Calculated properties

compound & symmetry & case & functional & remark & result \\
\hline
gaseous P(NH2)(OtBu)2 & - & name: aminobis(tert-butoxy)phosphine & ωB97M-V//ωB97X-D3(BJ) & not checked against measurements; spin-contaminated; the ion is at best metastable & anion vertical detachment energy (anion consists of loosely bound fragments) 2.90 eV \\
am-InGaZnO4 & - & O atom (of those within 4 Å) whose 1s level changes most at an O vacancy (charge +2) & r2SCAN with a full core hole & such values missed their lab check; a learned potential made the glass; some sites include a lasting rearrangement of the glass & mean O K-edge center-of-mass shift with respect to the defect-free structure at the same site, 3 sites bonded to 3 In 0.04 eV; defect-induced shift of the O K-edge XANES centroid for the same atom (mean of the 7 sites with 1 In + 2 Ga coordination) -0.13 eV; averaged shift in the mean absorption energy of the O K edge relative to the same atom without the defect, 8 sites bonded to 1 In, 1 Ga and 1 Zn 0.03 eV \\
clean (100) surface of germanium with p(2×2) ordering of buckled dimers & - & C atom (in C6H14N; bonded to 3 H and C; one of 4 alike) of the adsorbed product of the step SiH3(NiPr2) → SiH3* + NiPr2*, θ = 0.78 nm⁻² & r2SCAN ΔSCF on r2SCAN+rVV10 geometries & its lab check passed, but had no case like this; the product may have lower forms & C 1s binding energy (referenced to the vacuum level of the adsorbate-free surface, calibrated to one measured line) 289.23 eV \\
gaseous GaBr3(NHMe2) & - & name: tribromo(dimethylamine)gallium & binary-encounter-Bethe (BEB) theory on G0W0 levels//ωB97X-D3(BJ) & not checked against measurements & electron-impact TICS at 12 eV 1.47 Å²; electron-impact TICS at 15 eV 4.95 Å²; electron-impact TICS at 20 eV 10.6 Å²; electron-impact TICS at 30 eV 17.8 Å²; electron-impact TICS at 50 eV 23.2 Å²; electron-impact TICS at 70 eV 23.9 Å² \\
the reaction CH3OH* → CH3* + OH* on Rh(111) precovered with 1.9 (MeCp) per nm² & - & 1.57 nm² cell & harmonic transition-state theory on r2SCAN+rVV10//rev-vdW-DF2 & the same calculation in rev-vdW-DF2 missed its lab check on clean surfaces' barriers; the slab's lower magnetic state isn't used & decadic logarithm of the forward rate coefficient in s⁻¹ at 200 °C -8.4; decadic logarithm of the forward rate coefficient in s⁻¹ at 300 °C -4.9; decadic logarithm of the forward rate coefficient in s⁻¹ at 400 °C -2.4; log10 of the reverse rate constant in s⁻¹ at 300 °C, per site at unit coverages -7.6; log10 γ (reaction probability per gas-phase collision with the surface, no blocking by the layer, 300 °C) -14.9 \\
RuSi & Pm-3m & free-standing 2.27 nm thick (110) film, 11 atomic layers & DFT (r2SCAN) & - & relaxed interlayer spacing d_1,2 (layers numbered from the top) 2.050 Å; relaxed interlayer spacing d_2,3 (layers numbered from the top) 2.065 Å; relaxed interlayer spacing d_3,4 (layers numbered from the top) 2.058 Å \\
gaseous TeH(hmds) & - & name: (bis(trimethylsilyl)amido)hydridotellurium & binary-encounter-Bethe (BEB) theory on Hartree-Fock orbitals with an ωB97M-V threshold & this method missed its lab check & maximum of the total ionization cross section σ_ion(E) for electron collisions 30.5 Å² \\
bare (111)-oriented iridium surface & - & surface Ir atom (bonded to H and 9 Ir; level with the adsorbate-free surface's top heavy atom; one of 2 alike) beside reacted SiH2(NEt2)2 (split into C8H20N2Si (on Ir) and 2 × H (on Ir)), θ = 0.63 nm⁻² & r2SCAN on r2SCAN+rVV10 geometries & other products may be lower & Ir Bader charge (ground state) -0.04 e; final-state partial charge on Ir from Bader analysis, including the charge of the core hole -0.19 e \\
Mn_5/ZnO(10-10) (wurtzite, bare surface) & - & lowest-energy structure found, unreacted with the surface & rev-vdW-DF2 & the same calculation in r2SCAN+rVV10 missed its lab check; the intact adatom is only metastable; rests on an intact structure that is metastable against reacting with the surface; the flat form isn't level & adatom detachment energy (one atom, final state an isolated adatom) 0.24 eV \\
PdSi & Pnma & structure type MnP, b < a < c, shear plane (010), shear direction [100], all other σ_ij = 0 & DFT (r2SCAN) & - & normal strain ε_n across the shear plane at γ = 21% 4.4 %; normal strain ε_n across the shear plane at γ = 24.5% 5.1 %; normal strain ε_n across the shear plane at γ = 28% 5.9 % \\
(101)-oriented alpha-cristobalite SiO2 with 4.9 Q3 Si-OH surface sites per nm² & - & band of the bend of OH bonded to Hf and Si (one mode per cell) at the reacting site before the step O-HfI3* + NH3 → O-HfI2(NH2)* + HI (earlier: HfI4 binds at O-H and loses I as HI), cell covering 1.6 square nanometres & DFT-PBEsol & not checked against measurements & per-cell infrared absorption intensity for light polarized normal to the surface 75 km/mol \\
InN & - & N vacancy, N_defect = 1e20 cm^-3, charge state +1, free-carrier scattering omitted & r2SCAN + T-matrix and Boltzmann transport & this method missed its lab check on dopants that give free carriers; the defect's scattering is probably a little low; a lower structure may have been missed; this charge state may not be the stable one & phonon thermal conductivity normal to the c-axis at 300 K 39.4 W m-1 K-1; lattice contribution to the thermal conductivity in the c direction at 300 K 41.9 W m-1 K-1 \\
zinc-blende GeSi & - & Ir at the Si position (Ir_Si), ordered host, 1×10²⁰ defects per cm³ in charge state +1, at 300 K, within the RTA, excluding free-carrier scattering & r2SCAN + T-matrix and Boltzmann transport & this method missed its lab check on dopants that give free carriers; the real, disordered material conducts heat much less well & frequency below which phonons carry 50% of the heat 1.7 THz; mean free path below which phonons carry 50% of the heat 110 nm \\
W on Ga's site with added H near the interface of amorphous SiO2 on β-Ga2O3(-201) & - & 2.6 Å into the β-Ga2O3 from interface 1 & hybrid DFT (HSE06) & one site in one model; this method missed its lab check & Fermi contact coupling of 183W at the atom carrying the most spin, charge state +3 -73.6 MHz \\
oxygen interstitial close to the amorphous Al2O3/amorphous In3GaZn2O8 interface & - & 2.6 Å past interface 2 into the amorphous In3GaZn2O8, for q = +1 bound to 1 O + 1 Zn, for q = -2 bound to 1 Ga + 1 In + 1 Zn & hybrid DFT (HSE06) & one site in one model; a metastable level; its depth differs with its charge; this method missed its lab check & energy of the vertical -2 → -1 charge transition level measured from the valence band edge of amorphous In3GaZn2O8 0.15 eV; Franck-Condon relaxation energy in charge state -1 after the vertical transition from -2 1.09 eV; total mass-weighted displacement, -1/-2 4.5 amu^½ Å \\
gaseous HfCl2(NMe2)2 & - & name: dichlorobis(dimethylamido)hafnium & binary-encounter-Bethe (BEB) theory on G0W0 levels//ωB97X-D3(BJ) & not checked against measurements & electron-impact ionization rate constant (Maxwellian EEDF, T_e = 2 eV) 7.6e-16 m³/s; electron-impact ionization rate constant (Maxwellian EEDF, T_e = 3 eV) 6.1e-15 m³/s; electron-impact ionization rate constant (Maxwellian EEDF, T_e = 5 eV) 3.9e-14 m³/s; electron-impact ionization rate constant (Maxwellian EEDF, T_e = 10 eV) 2e-13 m³/s \\
Ru(0001) with no preadsorbed species & - & band of the C-H stretch of CH3 bonded to C (the 3rd highest in wavenumber of 3 such; one mode per cell) at the reacting site after the step Cu(acac)2 → Cu(acac)* + acac*, cell covering 1.0 square nanometres & r2SCAN+rVV10 & not checked against measurements; the product may have lower forms & per-cell infrared absorption intensity for light polarized normal to the surface 0.8 km/mol \\
a Ga dangling bond (backed by three As) with Si in place of the Ga near the interface of Al2O3 on In0.5Ga0.5As(110) & - & 1.1 Å into the In0.5Ga0.5As from interface 1, the upper (110) face of In0.5Ga0.5As against Al2O3 & DFT (r2SCAN) & one site in one model; the same calculation in HSE06 missed its lab check & E_t − E_v (+1/0), In0.5Ga0.5As 0.12 eV \\
oxidation of the Si-Si linkage in Si(OH)3-SiH(SiH3)2 (a molecular model of silicon) in aqueous media with H2O2 as the oxidant & - & stepwise oxidation mechanism, 3 additional explicit waters, etchant concentration 1 mol/L & ωB97M-V/C-PCM//B3LYP-D4 & this method missed its lab check; the change with temperature is unreliable & log10 of the pseudo-first-order Eyring rate constant per bond in s⁻¹ at 80 °C and 1 mol/L etchant -3.9 \\
short-circuited capacitor of tetragonal P4mm PbTiO3(001) with O-terminated IrO2(110) electrodes & - & 11 cation planes thick, ending in PbO, rutile IrO2 strained to fit the film, single domain, at the interface that the polarization points toward & r2SCAN+rVV10 & not checked against measurements; an electrode reconstructed; an interface reacted & vertical distance between the outermost film cations and the electrode's surface plane 1.63 Å; out-of-plane buckling of the electrode's atomic layer adjacent to the film 0.09 Å; σ_Bader (electrode half next to the interface) -3.13 e/nm²; average net charge on the film's outermost oxygen atoms from Bader analysis -1.14 e; largest outward offset of the film's O from its terminal cation layer -0.47 Å \\
free-standing (112) slab of tetragonal (P42/nmc) ZrO2 with 8 cation layers & - & planes indexed in a 3.6 Å × 3.6 Å × 5.2 Å cell, peroxide-type O adatom coverage of 3 per 37 Å² cell on each face & r2SCAN+rVV10 & not checked against measurements; the bare film is only metastable & peroxide formation energy per added O, referenced to the clean slab and O2 (negative = exothermic) 0.247 eV; ionisation potential shift relative to the clean slab (measured from the bulk valence band maximum, averaged over the two faces) 1.62 eV \\
N6Ta5 & P63/mcm & migration of the Nb interstitial & DFT (r2SCAN) & not checked against measurements; the ideal crystal is unstable in this method; may be a little too low, as the path may rely on the cell's periodic images & migration energy in the (001) plane 4.09 eV; upper bound on the migration barrier for three-dimensional diffusion 6.58 eV; dissolution energy of Nb at the rate-limiting saddle point (reference: bulk niobium) 5.51 eV \\
(111) rs-MgO/rs-BeO SL & - & period of 4 + 2 cation planes, relaxed to zero stress, P21/m, pseudocubic frame with a ≤ b ≤ c & DFT (LDA) & the same calculation in PBEsol on the r2SCAN+rVV10 structure missed its lab check & high-frequency dielectric constant along a 3.05; high-frequency dielectric constant along b 3.05; optical permittivity ε_∞ along c 3.05 \\
two-step (AB) thermal ALD of W on single-crystal W(110), A = WOF4, B = Al(CH3)3 & - & doses: 10 Pa for 2 s then 100 Pa for 10 s, with 5 s purges & a mean-field microkinetic model on rev-vdW-DF2 (worse than guessing on published processes) & this model missed its lab check; saturation is unsure, as dense layers rebuild the surface; no growth of W, with solid C favoured; that may be false, as this functional puts deposition too far uphill & net W GPC at 100 °C 0.00 atoms/nm²; net W GPC at 200 °C 0.00 atoms/nm²; net W GPC at 300 °C 0.00 atoms/nm²; net W GPC at 400 °C 0.00 atoms/nm² \\